Computed values

Task: estimate the HSE06 on r2SCAN geometries result for a Zn atom (neighbours O at 1.98, 2.02, 2.08 and 2.24 Å; nearest metal Zn at 2.96 Å; 1.9 Å from the defect) at an O vacancy (charge +1; the missing O was bonded to 3 Zn; nearest metals Zn at 1.9 Å, Zn at 1.9 Å, Zn at 2.5 Å, Zn at 3.0 Å and Zn at 3.0 Å) in a-InGaZnO (In:Ga:Zn = 1:1:4) (remark: not checked against measurements; a learned potential made the glass; it may ionize in a larger cell; the isotropic part lacks core polarization; this form is never the stable one in HSE06).
Answer: isotropic ⁶⁷Zn hyperfine coupling constant 176 MHz, smallest-magnitude principal component of the zinc-67 hyperfine interaction 169 MHz, intermediate-magnitude principal value of the ⁶⁷Zn hyperfine tensor 171 MHz and principal ⁶⁷Zn HFCC (largest in magnitude) 188 MHz

Q: What does r2SCAN-D4//ωB97X-D3(BJ) give for gaseous W(NtBu)⁻ (quartet, anion of: (tert-butylimido)tungsten) (remark: the doublet is spin-contaminated, so the true gap may differ much)?
A: The ΔE$_{elec}$ (doublet − quartet) is 0.34 eV.

Q: What does DD-r2SCAN give for Re on Si's site in alpha-quartz SiO2 (P3221) (net spin 2 μB at charge +1 and 1 μB at charge 0) (remark: such values missed their lab check)?
A: The emission FWHM at 0 K for electron capture in charge state +1 is 0.57 eV and the emission bandwidth at 0 K for hole capture by a center of charge 0 is 0.60 eV.

Task: estimate the r2SCAN on r2SCAN+rVV10 geometries result for a surface Zn atom (bonded to 3 O, and to N of the adsorbate; 1.1 Å below the adsorbate-free surface's top heavy atom) beside the adsorbed product of the step O-H* + Zr(NMe2)4 → O-Zr(NMe2)3* + HNMe2 on ZnO(0001) (wurtzite, hydroxylated, 5.6 bridging OH/nm²) (areal coverage of 0.92 per square nanometer) (remark: the slab has an unscreened polarization field; the product may have lower forms).
Answer: ground-state q$_{Bader}$(Zn) 1.24 e and Bader atomic charge q(Zn) in the core-hole final state, hole charge counted 1.81 e

Task: estimate the HSE06 result for Er on Si's site in Si2ON2 (Cmc21) (remark: the carriers may be the host's own; a charge may not be stable; the host's gap may be too narrow; not checked against measurements; 4f levels left out).
Answer: (+3/0) transition level above the valence band 0.62 eV and (+3/0) transition level below the conduction band 5.97 eV

Q: What does RPBE give for the Al adatom on Al-terminated D513 Ni2Al3(10-10) (ideal cut, lowest-energy termination) (remark: the same calculation in r2SCAN missed its lab check on pure metals' adatoms)?
A: The migration energy along [010] is 0.62 eV, the saddle-point energy for migration along [010] relative to the path's lowest metastable state is 0.50 eV and the E$_{m}$ (⊥ [010]) is 0.64 eV.

Task: estimate the LAK on r2SCAN geometries result for an O vacancy holding one H (charge 0; as H on metal; the missing O was bonded to 2 In and 1 Zn; nearest metals In at 1.8 Å, In at 2.0 Å, In at 2.6 Å, Ga at 3.2 Å and Ga at 3.3 Å) in amorphous InGaZnO$_{4}$ cooled from the melt at 270 K/ps (remark: not checked against measurements; a learned potential made the glass; this form is never the stable one in HSE06).
Answer: standard deviation σ of the entire In, Ga and H hyperfine pattern in ESR 445.9 mT, residual In, Ga and H hyperfine-induced ESR width without the dominant nucleus (SD of the full spectrum about its centre) 46.2 mT and spin participation ratio (as a fraction of a cell of about 170 atoms) 0.037

Task: estimate the B2GP-PLYP-D3(BJ)//ωB97X-D3(BJ) result for the gas-phase dissociative electron attachment e⁻ + MoCl3(PMe3) → MoCl3⁻ + PMe3 (remark: not checked against measurements; a ground state's spin is unsure).
Answer: 0 K thermochemical threshold energy -0.78 eV

Task: estimate the rev-vdW-DF2 result for CCCCC* → CCC* + C2* on Si-terminated tetragonal WSi$_{2}$(112) (remark: this method missed its lab check; the surface itself rearranges).
Answer: activation energy (E$_{a}$) relative to the adsorbed reactant state 2.00 eV

Task: estimate the scalar-relativistic r2SCAN result for the chromium–antimony neutral-atom pair in isolation (lowest-energy state found, classical scattering from the repulsive branch, as a function of c.m. collision energy) (remark: not checked against measurements).
Answer: momentum-transport cross section for collisions at 100 eV 4.61 Å², momentum-transport cross section for collisions at 300 eV 2.82 Å², momentum-transport cross section for collisions at 1000 eV 1.46 Å² and momentum-transport cross section for collisions at 3000 eV 0.766 Å²

Q: What does r2SCAN-D4//ωB97X-D3(BJ) give for the reactant complex of the gas-phase protolysis WF6 + (CH3)2NNH2 → W(CH3N(CH3)NH)F5 + HF (singlet) (remark: not checked against measurements)?
A: The enthalpy minus the summed enthalpies of the isolated reactants, all at 298 K is -54.1 kJ mol⁻¹.

Task: estimate the r2SCAN+rVV10//rev-vdW-DF2 result for the cyclo[C(CH$_{2}$CH$_{3}$)(SiI$_{3}$)CHCHCHCH] ring on the Ru/Si termination of CsCl-type RuSi(110) (remark: the same calculation in rev-vdW-DF2 missed its lab check on binding energies).
Answer: harmonic Gibbs free energy of adsorption at 10 Pa and 200 °C -0.08 eV, harmonic Gibbs free energy of adsorption at 10 Pa and 300 °C 0.21 eV and harmonic Gibbs free energy of adsorption at 10 Pa and 400 °C 0.50 eV

Task: estimate the a mean-field microkinetic model on rev-vdW-DF2 (worse than guessing on published processes) result for thermal ALD of TiAl on Al-terminated γ-TiAl(110) from TiCpCl3, then Al(N(CH3)2)3, then H2 (doses: 10 Pa for 2 s then 100 Pa for 10 s then 100 Pa for 10 s, with 5 s purges) (remark: this model missed its lab check; the model has no sink for the precursor's carbon, so any that stays limits growth; saturation is unsure, as dense layers rebuild the surface; no growth of TiAl, with solid TiC favoured; that may be false, as this functional puts deposition too far uphill).
Answer: net growth per cycle (GPC) of Al at 100 °C 0.00 atoms/nm², net growth per cycle (GPC) of Ti at 100 °C 0.00 atoms/nm², net growth per cycle (GPC) of Al at 200 °C 0.00 atoms/nm² and net growth per cycle (GPC) of Ti at 200 °C 0.00 atoms/nm²

Task: estimate the r2SCAN molecular dynamics result for the recoil ejection of Ge from the surface of clean (100) surface of Si$_{0.5}$Ge$_{0.5}$ with a p(2×2) arrangement of buckled dimers (kick along the outward normal to the Ge atom, which has 2 Ge-Ge and 1 Ge-Si bonds to the surface and is outermost, 1.22 nm² cell at 0 K, one trajectory after a recoil of 7.518 eV).
Answer: Ge height change z(131.34 fs) − z(0) 3.54 Å and Ge height change z(171.09 fs) − z(0) 4.04 Å

Task: estimate the PBEsol + non-self-consistent spin-orbit coupling on rescaled r2SCAN geometries result for an isolated 0.67 nm thick (111) slab of iridium (Ir) (#225) (3 atomic layers thick, [1$\bar{2}$1] transport direction, T = 300 K) (remark: not checked against measurements).
Answer: G$_{ball}$/W 17.0 G₀/nm, ballistic conductance per unit cross-sectional area 1.98 ×10¹⁵ S/m², ballistic conductance per unit area normalised by its bulk value 1.03 and (σ/τ)/(σ/τ)_bulk at equal constant τ 0.701

Task: estimate the ωB97M-V//ωB97X-D3(BJ) result for gaseous WF5(NMe3) (name: pentafluoro(trimethylamine)tungsten) (remark: not checked against measurements).
Answer: adiabatic ionisation energy 7.93 eV

Q: What does r2SCAN+rVV10 give for the reaction SiMe3(NMe2) → SiMe3* + NMe2* (dissociative adsorption) on uncovered GaN(10$\bar{1}$0) surface (in-plane supercell area 0.99 nm²) (remark: this method missed its lab check on barriers)?
A: The energy barrier measured from the adsorbed state is 0.44 eV, the transition-state energy relative to the separated reactants is -1.30 eV and the ΔE‡_rev is 0.92 eV.

Q: What does scalar-relativistic r2SCAN give for an isolated pair of neutral N and Al atoms (lowest electronic state found, spin-unrestricted)?
A: The number of spin-up minus spin-down electrons with the atoms 0.35 Å apart is 0.00, the number of spin-up minus spin-down electrons with the atoms 0.4 Å apart is 0.00, the number of spin-up minus spin-down electrons with the atoms 0.45 Å apart is 0.00, the number of spin-up minus spin-down electrons with the atoms 0.5 Å apart is 0.00, the number of spin-up minus spin-down electrons with the atoms 0.6 Å apart is 0.00 and the number of spin-up minus spin-down electrons with the atoms 0.7 Å apart is 0.00.

Q: What does PBE0-D3(BJ)//ωB97X-D3(BJ) give for the prereaction complex for gas-phase formation of Al(C$_{2}$H$_{5}$)$_{2}$(CH$_{3}$O) and C$_{2}$H$_{6}$ from Al(C$_{2}$H$_{5}$)$_{3}$ and CH$_{3}$OH by protonolysis (calculated as a singlet) (remark: not checked against measurements)?
A: The enthalpy minus the summed enthalpies of the isolated reactants, all at 298 K is -79.4 kJ mol⁻¹.

Q: What does RPBE on rescaled r2SCAN geometries give for one N atom captured by the Ni monovacancy in nickel monoaluminide (NiAl) (#221) (remark: not checked against measurements)?
A: The log10 of the vacancy-to-host-atom ratio at which half of the nitrogen is trapped at 100 °C is -13.5, the log10 of the vacancy-to-host-atom ratio at which half of the nitrogen is trapped at 400 °C is -7.6 and the log10 of the vacancy-to-host-atom ratio at which half of the nitrogen is trapped at 800 °C is -4.9.

Q: What does DLPNO-CCSD(T)/CBS//B3LYP-D4 plus ωB97M-V/SMD solvation give for splitting of SiF$_{3}$–CH$_{3}$ (a cluster mimicking low-k organosilica) at the Si–C bond by F⁻ in water (no further explicit waters, etchant at 1 mol/L, associative path) (remark: this method missed its lab check; with so few waters the separated reactants lie too high, so the etchant seems too reactive)?
A: The ΔG of the reactant complex vs. separated reactants (25 °C) is 16.3 kJ mol⁻¹ and the ΔG(INT) vs. separated reactants (adduct, 25 °C) is -86.3 kJ mol⁻¹.

Task: estimate the a mean-field microkinetic model on optB88-vdW//rev-vdW-DF2 (worse than guessing on published processes) result for thermal atomic layer deposition of Rh on Rh(211) from Rh(CH$_{2}$CHCH$_{2}$)(CO)$_{2}$ and NH$_{3}$, with Rh(CH$_{2}$CHCH$_{2}$)(CO)$_{2}$ dosed first (doses: 10 Pa for 2 s then 100 Pa for 10 s, with 5 s purges) (remark: this model missed its lab check; every site acts as a step edge in the model; the precursor already loosens a ligand as it lands; the model has no sink for the precursor's carbon, so any that stays limits growth; unlimited, CVD-like growth from an endless supply of gas, with solid C favoured).
Answer: net growth per cycle (GPC) of Rh at 400 °C 32 atoms/nm²

Q: What does r2SCAN+rVV10 give for a substrate-free HfO$_{2}$ film 6 cation layers thick, cut parallel to the (001) plane of the antipolar Pbca crystal (orientation given for a 10.0 × 5.2 × 5.0 Å bulk cell, each surface carrying 2 adsorbed H$_{2}$O per 52 Å²) (remark: this method missed its lab check)?
A: The E$_{surf}$ (mean of both faces, relative to the crystal and free H2O at 0 K) is 1.01 J/m2 and the integral adsorption energy per H$_{2}$O, starting from the uncovered film (negative for exothermic uptake) is -1.955 eV.

Task: estimate the binary-encounter-Bethe (BEB) theory on Hartree-Fock orbitals with an ωB97M-V threshold result for gaseous SiF3(OiPr) (name: trifluoro(isopropoxy)silane) (remark: not checked against measurements).
Answer: peak value of the total electron ionisation cross-section Q$_{ion}$ 13.2 Å² and electron ionization (EI) cross-section peak energy 96 eV